r²SCAN run on Sc2AlGa (Amm2) (remark: doubtful: the cell and its end members may not have kept one structure) finished: enthalpy of mixing ΔH_mix from the Cmcm end members ScGa and ScAl = 14.45 meV per atom